LDA predicts that an atomically thin sheet of rhombohedral ScSbSe2Te (No. 160) (1 layer) (remark: doubtful: it includes the strain energy of another functional's geometry) has a formation energy per atom of -0.79 eV/atom.

MACE-MPA-0 (machine-learned potential) predicts that monoclinic Eu3Zn6As4P2 (No. 12) has a formation energy per atom of -0.71 eV/atom.

LDA predicts that Cd2ZnS2Se (P3m1) (remark: doubtful: it includes the strain energy of another functional's geometry) has a formation energy per atom of -0.63 eV/atom.

SCAN predicts that alpha-Si3N4 (P31c) (remark: doubtful: it includes the strain energy of another functional's geometry) has a formation energy per atom of -1.34 eV/atom. As measured, Si3N4 (P31c) has a formation enthalpy of -850.9 kJ/mol, or -1.26 eV/atom (α).

r2SCAN predicts that trigonal Co3NiAg4Cu8 (No. 156) has a formation energy per atom of 0.21 eV/atom.

PBEsol predicts that monoclinic PtNiCu2 (No. 12) has a formation energy per atom of -0.09 eV/atom.

LAK predicts that monoclinic HfTa2C3 (No. 10) (remark: doubtful: it includes the strain energy of another functional's geometry) has a formation energy per atom of -0.83 eV/atom.

WC gives tetragonal platinum dibismuthide (No. 139) (remark: doubtful: it includes the strain energy of another functional's geometry) a formation energy per atom of -0.13 eV/atom.

PET-OMat-S+D3(BJ) (machine-learned potential) gives Cs2Ag2TiTe4 (P42/mcm) a formation energy per atom of -0.69 eV/atom.

PBEsol gives orthorhombic Ga4Sb3Bi (No. 25) a formation energy per atom of -0.07 eV/atom.

LDA gives triclinic In2Ga4P2SbAs3 (No. 1) a formation energy per atom of -0.27 eV/atom.

PBEsol gives Ga3AlAs4 (Pm) a formation energy per atom of -0.33 eV/atom.